{"compound": "a-Si:H with C_H = 10 at.% (simulation cell: H12Si108)", "system": "one Xe atom, at rest in the deepest energy well of a single cell, centered 2.82 Å from the closest atom of the undisturbed matrix, with a closest contact of 3.05 Å between Xe and Si", "method": "r²SCAN+rVV10", "remark": "a learned potential made the glass", "q_Bader(Xe) [e]": -0.02, "largest single-atom displacement of the glass network [Å]": 0.23, "glass deformation energy E_def [eV]": 0.34}